{"compound": "MnRhNiGe", "space_group": "F-43m", "method": "RPBE", "magnetization M [Bohr magnetons per atom]": 1.10}
{"compound": "Fe4N", "space_group": "No. 221", "system": "under uniaxial strain of +0.5% in the [001] direction", "method": "DFT-PBEsol", "mass per unit volume [g/cc]": 7.767, "mean transverse strain ε_trans [%]": -0.139, "measured": "unstrained Fe4N (E2_1 cubic, Pm-3m): density = 7212 kg/m³"}
{"compound": "Ga7Pt3", "space_group": "No. 229", "method": "DFT (LDA)", "remark": "doubtful", "near-Fermi-level density of states (DOS, window half-width ≈ 0.4 eV) [states/eV per atom]": 0.278}
{"compound": "CNbSiW", "space_group": "No. 160", "system": "biaxially strained by +2.4% in the (0001) plane", "method": "DFT-PBEsol", "cell volume per atom [Å³ per atom]": 13.6}